Sb₂Al₅P₄As₃ (R3m, rhombohedral); DFT (PBEsol); D(E) averaged from about 0.4 eV below to about 0.4 eV above E_F: 0.322 states/eV per atom
Cd₂Zn₃Se₅ (I4̄m2, tetragonal), +3.6% biaxial strain in the (001) plane; HSE06 hybrid DFT; computed E_g^dir: 1.705 eV; hole effective mass (harmonic mean over directions): 0.306 m0; strain energy E_s: 12.08 meV per atom; mean biaxial stress (tension positive): 2.061 GPa
Y₂ScZn₆Al₆ (Fmmm, orthorhombic); DFT (PBEsol); formation enthalpy: -0.38 eV per atom
V₂MoS₆ (P1̄, triclinic), on the lattice of V2MoSe6; r2SCAN+rVV10; nearest-neighbor distance averaged over all atoms: 2.307 Å; mean bond length between the S site and its 3 nearest neighbours: 2.406 Å
Mg₄SeSTe₂ (Ama2, orthorhombic); DFT (PBEsol); electron effective mass m*: 0.21 m0
In₄NP₃ (Pmm2, orthorhombic); DFT (PBEsol); atomic volume: 22.5 Å³ per atom
Na₂Li₂RhO₄ (C2/m, monoclinic); PET-OMat-S (machine-learned potential); Hill shear modulus: 48.71 GPa; Young's modulus (Voigt–Reuss–Hill average): 119.2 GPa; Poisson's ratio (Voigt–Reuss–Hill average): 0.223; polycrystalline longitudinal sound velocity: 6.106 km s⁻¹; polycrystalline shear wave velocity: 3.646 km s⁻¹; Debye temperature derived from elastic moduli: 533.5 K
Ni₅Ag₃ (Fmmm, orthorhombic); TM; computed band gap E_g: 0.00 eV
Ce2ZrO6 (P-3m1); r2SCAN+rVV10; computed E_g^dir: 2.083 eV
Li2MgSnS4 (I-4); MACE-MPA-0 (machine-learned potential); incompressibility: 34 GPa
Sc₂H₂FBr₃ (P3m1, trigonal); DFT-LDA; computed band gap E_g: 2.80 eV
Cs₂FeF₅ (P4/mmm, tetragonal); HSE06 hybrid DFT (remark: doubtful: it includes the strain energy of another functional's geometry); formation enthalpy: -2.85 eV per atom
Fe₂Pd₃Ni₃ (Pm, monoclinic); DFT (PBEsol); distance from iron to the closest atom in its first coordination shell: 2.453 Å; maximum first-shell Fe–neighbour separation r_max: 2.659 Å
Fe₇Si (I4/mmm, tetragonal); r2SCAN meta-GGA (remark: doubtful: it includes the strain energy of another functional's geometry); formation enthalpy: -0.07 eV per atom
V₃MoC₄ (P4/mmm, tetragonal), on the lattice of V3CrC4; HSEsol; incompressibility: 479 GPa
CsAlSe₂ (C2/c, monoclinic); r2SCAN meta-GGA; atomic volume: 34.8 Å³ per atom